First-principles data

r²SCAN predicts that zirconium aluminum oxide (Zr3AlO) (space group Cmcm, #63) has a ΔE_f of -1.4 eV atom⁻¹.

r²SCAN predicts that the Zr-Ru-Ir compound Zr6RuIr (space group I4/mmm, #139) has a real permittivity ε′ at 633 nm of 0.70 and an ε″(633 nm) of 27.

r2SCAN+U predicts that CsUBr5 (space group C2/c) has a DOS-weighted average of E − E_VBM over occupied Br 4p states of -1.68 eV.

r2SCAN+rVV10 predicts that Sr(SH)2·2H2O (space group C2/m, #12) has a ΔE_f of -1.1 eV atom⁻¹.